{"compound": "a-In-Zn-O (cation ratio In:Zn = 2:1)", "system": "O atom (bonded to 2 In and 2 Zn; 2.76 Å from the defect) at interstitial H (charge -1; as H on metal; nearest metals Zn at 1.7 Å, In at 2.0 Å, Zn at 2.5 Å, In at 3.1 Å and In at 3.3 Å)", "method": "LAK on r2SCAN geometries", "remark": "such values missed their lab check; a learned potential made the glass; usually not the lowest form at this charge; includes a lasting rearrangement of the glass", "C_Q (e²qQ/h) of ¹⁷O [MHz]": -1.87}
{"compound": "amorphous oxide with a metal composition of In:Ga:Zn = 1:3:6", "system": "O atom (bonded to 1 Ga and 3 Zn; 3.27 Å from the defect) at interstitial H (charge -1; as H on metal; nearest metals Zn at 1.6 Å, Zn at 1.7 Å, Zn at 2.9 Å, Zn at 3.1 Å and Zn at 3.2 Å)", "method": "HSE06 on r2SCAN geometries", "remark": "such values missed their lab check; a learned potential made the glass; usually not the lowest form at this charge; includes a lasting rearrangement of the glass", "C_Q (e²qQ/h) of ¹⁷O [MHz]": -1.89}
{"compound": "amorphous In-Zn oxide (In:Zn = 1:2)", "system": "O atom (bonded to 4 Zn; 3.45 Å from the defect) at an O vacancy (charge +2; the missing O was bonded to 1 In and 3 Zn; nearest metals Zn at 1.6 Å, Zn at 2.2 Å, Zn at 2.2 Å, In at 3.2 Å and In at 3.3 Å)", "method": "LAK on r2SCAN geometries", "remark": "such values missed their lab check; a learned potential made the glass; includes a lasting rearrangement of the glass", "C_Q (e²qQ/h) of ¹⁷O [MHz]": -1.57}
{"compound": "amorphous oxide with a metal composition of In:Ga:Zn = 5:1:3", "system": "O atom (bonded to 3 In and 1 Zn; 2.94 Å from the defect) at an O vacancy holding one H (charge +1; as H on metal; the missing O was bonded to 2 In and 2 Zn; nearest metals Zn at 1.8 Å, In at 2.2 Å, In at 2.2 Å, Zn at 2.9 Å and Zn at 3.5 Å)", "method": "LAK on r2SCAN geometries", "remark": "such values missed their lab check; a learned potential made the glass", "C_Q (e²qQ/h) of ¹⁷O [MHz]": 2.55}
{"compound": "a-In-Ga-O (cation ratio In:Ga = 1:5)", "system": "O atom (bonded to 3 Ga; to 2 Ga without the defect; 3.54 Å from the defect) at an O vacancy holding one H (charge +1; as H on metal; the missing O was bonded to 3 Ga; nearest metals Ga at 1.9 Å, Ga at 2.1 Å, Ga at 2.4 Å, Ga at 3.4 Å and Ga at 3.6 Å)", "method": "DFT-r2SCAN", "remark": "such values missed their lab check; a learned potential made the glass; includes a lasting rearrangement of the glass; the sign means little, as η is near 1", "C_Q (e²qQ/h) of ¹⁷O [MHz]": -5.98, "quadrupole asymmetry parameter η": 0.93}
{"compound": "amorphous Ga2O3", "system": "O atom (bonded to 3 Ga at 1.83 to 1.89 Å), defect-free, quenched sample 8", "method": "r2SCAN with semicore states", "remark": "such values missed their lab check; a learned potential made the glass", "C_Q (e²qQ/h) of ¹⁷O [MHz]": 4.59}
{"compound": "amorphous Ga-Zn oxide (Ga:Zn = 1:2)", "system": "O atom (bonded to 2 Ga and 2 Zn; 3.87 Å from the defect) at an O vacancy holding two H (charge 0; as two H on metals; the missing O was bonded to 4 Zn; nearest metals Zn at 1.6 Å, Zn at 1.8 Å, Zn at 2.3 Å, Zn at 2.6 Å and Zn at 3.4 Å)", "method": "LAK on r2SCAN geometries", "remark": "such values missed their lab check; a learned potential made the glass", "C_Q (e²qQ/h) of ¹⁷O [MHz]": -3.35}
{"compound": "a-In-Ga-O (cation ratio In:Ga = 3:1)", "system": "O atom (bonded to 4 In; 3.28 Å from the defect) at an O vacancy holding one H (charge +1; as H on metal; the missing O was bonded to 3 In and 1 Ga; nearest metals In at 2.0 Å, In at 2.1 Å, Ga at 2.1 Å, In at 2.7 Å and Ga at 3.7 Å)", "method": "LAK on r2SCAN geometries", "remark": "such values missed their lab check; a learned potential made the glass", "C_Q (e²qQ/h) of ¹⁷O [MHz]": -3.14}